Calculated properties

Within r2SCAN+U, La₅Mo₄O₁₆ (space group No. 1) is found to have a DOS effective mass m_d* of the conduction band of 7.1 m0, an effective DOS N_c (T = 300 K) of 4.7e+20 per cm³, an E(next same-spin CB) − E(lowest CB) of 0.02 eV, an energy offset to the CBM of the other spin channel of 0.20 eV, a valence-band hole effective mass of 3.9 m0 and a valence band DOS mass of 3.7 m0.